Computed values

Crystal	Case	Method	Remark	Result
reaction of the F⁻ anion with the silicon nitride model compound SiF3-N(SiH3)2 to break the Si–N bond under aqueous conditions	1 further explicit water, etchant at 1 mol/L, associative path	r2SCAN-D4/SMD//B3LYP-D4	this method missed its lab check; with so few waters the separated reactants lie too high, so the etchant seems too reactive	Gibbs energy of the reactant complex relative to the separated reactants (25 °C) 28.5 kJ/mol; Gibbs energy of the first intermediate relative to the separated reactants (adduct, 25 °C) -78.8 kJ/mol; Gibbs energy of the second transition state relative to the separated reactants (Si-O forms, 25 °C) -49.9 kJ/mol; Gibbs energy of the second intermediate relative to the separated reactants (adduct, 25 °C) -51.1 kJ/mol; Gibbs energy of the third transition state relative to the separated reactants (H transfer, 25 °C) -17.1 kJ/mol; Gibbs energy of the third intermediate relative to the separated reactants (adduct, 25 °C) -68.9 kJ/mol
water-induced Si–Ge bond scission in aqueous Si(OH)3-Ge(GeH3)3 (a molecular model of SiGe)	3 further explicit waters, in pure water, associative path	LC-ωPBE-D3(BJ)/SMD//B3LYP-D4	this method missed its lab check	Gibbs energy of the reactant complex relative to the separated reactants (25 °C) 0.9 kJ/mol; Gibbs energy of the first transition state relative to the separated reactants (Si-O forms, 25 °C) 54.5 kJ/mol; Gibbs energy of the first intermediate relative to the separated reactants (adduct, 25 °C) 47.3 kJ/mol; Gibbs energy of the second transition state relative to the separated reactants (Si-Ge breaks, 25 °C) 78.6 kJ/mol; Gibbs energy of the second intermediate relative to the separated reactants (with the bond broken and a new group on the center, 25 °C) 61.6 kJ/mol; Gibbs energy of the third transition state relative to the separated reactants (H transfer, 25 °C) 85.1 kJ/mol
strained SiO2 cluster model Si(OH)2O(SiH2O) (ring), Si-O bond of Si(OH)2-O, aqueous cleavage by HF with HCl	3 further explicit waters, etchant at 1 mol/L, its parts already together, associative path	DLPNO-CCSD(T)/CBS//B3LYP-D4 plus ωB97M-V/SMD solvation	this method missed its lab check	Gibbs energy of the reactant complex relative to the separated reactants (25 °C) 15.8 kJ/mol; Gibbs energy of the first transition state relative to the separated reactants (Si-F forms, 25 °C) 29.9 kJ/mol; Gibbs energy of the product complex relative to the separated reactants (25 °C) -115.2 kJ/mol
Si–Si bond rupture in aqueous medium with OH⁻ as the etching species (silicon represented by the cluster Si(SiH3)2(OH)–SiH3)	2 further explicit waters, etchant at 1 mol/L, associative path	ωB97M-V/SMD//B3LYP-D4	this method missed its lab check	Gibbs energy of the reactant complex relative to the separated reactants (25 °C) -29.5 kJ/mol; Gibbs energy of the first transition state relative to the separated reactants (Si-O forms and H transfer, 25 °C) 25.0 kJ/mol; Gibbs energy of the first intermediate relative to the separated reactants (adduct, 25 °C) 1.6 kJ/mol; Gibbs energy of the second transition state relative to the separated reactants (Si-Si breaks, 25 °C) 15.2 kJ/mol; Gibbs energy of the second intermediate relative to the separated reactants (with the bond broken and a new group on the center, 25 °C) -9.6 kJ/mol; Gibbs energy of the third transition state relative to the separated reactants (H transfer, 25 °C) -5.9 kJ/mol
reaction of H3PO4 with SiH(GeH3)2–OH (model compound for SiGe) that cleaves the Si–O linkage in aqueous solution	3 further explicit waters, etchant at 1 mol/L, direct path with no adduct	PBE0-D3(BJ)/SMD//B3LYP-D4	this method missed its lab check	Gibbs energy of the reactant complex relative to the separated reactants (25 °C) 11.5 kJ/mol; Gibbs energy of the transition state relative to the separated reactants (Si-O forms, Si-O breaks and H transfer, 25 °C) 57.0 kJ/mol; Gibbs energy of the product complex relative to the separated reactants (25 °C) -1.8 kJ/mol
cleavage of the Si–N bond of the silicon nitride cluster model Si(NH2)2(OH)-NHSiH3 by H3PO4 in aqueous solution	4 further explicit waters, etchant at 1 mol/L, associative path	r2SCAN-D4/SMD//B3LYP-D4	this method missed its lab check	Gibbs energy of the reactant complex relative to the separated reactants (25 °C) -10.8 kJ/mol; Gibbs energy of the first intermediate relative to the separated reactants (adduct, 25 °C) -43.8 kJ/mol; Gibbs energy of the second transition state relative to the separated reactants (3 H transfers, 25 °C) -38.7 kJ/mol; Gibbs energy of the second intermediate relative to the separated reactants (adduct, 25 °C) -67.1 kJ/mol; Gibbs energy of the third transition state relative to the separated reactants (Si-O forms, 25 °C) -35.3 kJ/mol; Gibbs energy of the third intermediate relative to the separated reactants (adduct, 25 °C) -37.0 kJ/mol
rupture of the Ga-N linkage in the GaF2(H2O)-NHGa(OH)2(H2O) cluster (a model of GaN) by H2O2 with its O-O bond intact, in water	3 further explicit waters, etchant at 1 mol/L, a path on which the metal first binds the new group	LC-ωPBE-D3(BJ)/SMD//B3LYP-D4	this method missed its lab check; includes the metal's uptake of water; the metal may hold too few waters; forms with a further bridge, which can be much lower, were left out	Gibbs energy of the reactant complex relative to the separated reactants (25 °C) 1.4 kJ/mol; Gibbs energy of the first transition state relative to the separated reactants (2 Ga-O bonds form and H transfer, 25 °C) 39.9 kJ/mol; Gibbs energy of the intermediate relative to the separated reactants (with the bond whole and a new group other than water on the metal, 25 °C) 7.8 kJ/mol; Gibbs energy of the second transition state relative to the separated reactants (Ga-N breaks, 25 °C) 81.2 kJ/mol; Gibbs energy of the product complex relative to the separated reactants (25 °C) -7.4 kJ/mol
Si-H bond cleavage in Si(GeH3)3-H, a SiGe cluster model, by aqueous HF with H3O⁺	3 further explicit waters, etchant at 1 mol/L, its parts already together, direct path with no adduct	ωB97M-V/C-PCM//B3LYP-D4	this method missed its lab check	Gibbs energy of the reactant complex relative to the separated reactants (25 °C) 49.5 kJ/mol; Gibbs energy of the transition state relative to the separated reactants (Si-F forms, Si-H breaks and 3 H transfers, 25 °C) 128.2 kJ/mol; Gibbs energy of the product complex relative to the separated reactants (25 °C) -20.3 kJ/mol